Simulation summary

| Crystal | Case | Method | Remark | Average distance between the defect P atom and 3 neighboring P atoms (64-site supercell, single k-point) [angstrom] | Average Mg–P bond length (3 bonds of the defect Mg, 64-site supercell, single k-point) [angstrom] |
|---|---|---|---|---|---|
| zinc-blende InP | Mg_In–P_In, C1-symmetric defect with net charge 0 | PBEsol at r2SCAN's lattice | further local modes may be missing | 2.322 | 2.527 |